Simulation summary

At the r²SCAN+rVV10 level, an unsupported 7-cation-layer HfO$_2$ (100) slab cleaved from the antipolar Pbca phase (indices based on a 10.0 × 5.2 × 5.0 Å unit cell, bare surfaces) (remark: not checked against measurements) shows an effective coordination number in cation layer 1 (counted from the face with the higher vacuum level) of 4.9 and an effective coordination number in cation layer 3 (counted from the face with the higher vacuum level) of 6.2.
At the r²SCAN+rVV10 level, an m-Hf$_{0.5}$Zr$_{0.5}$O$_2$ (011) slab in vacuum (P21/c, 8 cation layers) (alternating Hf/Zr layers, coverage of 1 HCl per 38 Å² surface cell on each side) (remark: not checked against measurements; sensitive to the arrangement of H) shows an effective coordination number in cation layer 1 (counted from the face with the higher vacuum level) of 5.8, an effective coordination number in cation layer 2 (counted from the face with the higher vacuum level) of 6.7, an effective coordination number in cation layer 3 (counted from the face with the higher vacuum level) of 6.8, an effective coordination number in cation layer 4 (counted from the face with the higher vacuum level) of 6.7, an effective coordination number in cation layer 5 (counted from the face with the higher vacuum level) of 6.7 and an effective coordination number in cation layer 6 (counted from the face with the higher vacuum level) of 6.8.
According to r²SCAN+rVV10, a free-standing rutile (P42/mnm) SnO$_2$(100) slab with 6 cation layers (2×1 periodicity, peroxide formed by adding 1 O to each face per 30 Å² cell) (remark: not checked against measurements) has an effective coordination number in cation layer 1 (counted from the surface, mean of both faces) of 5.3, an effective coordination number in cation layer 2 (counted from the surface, mean of both faces) of 6.0 and an effective coordination number in cation layer 3 (counted from the surface, mean of both faces) of 6.0.